Simulation summary

Q: What does r2SCAN give for YRh2Sb in P21/m?
A: The spectral reflectance R(λ) at 450 nm is 44 %, the spectral reflectance R(λ) at 550 nm is 46 %, the spectral reflectance R(λ) at 633 nm is 47 % and the spectral reflectance R(λ) at 650 nm is 47 %.

Q: What does r2SCAN+rVV10 give for Y3Bi2Te in Immm?
A: The worst-axis resistivity scaling figure of merit ρ_0 × λ is 28.7 ×10⁻¹⁶ Ω m².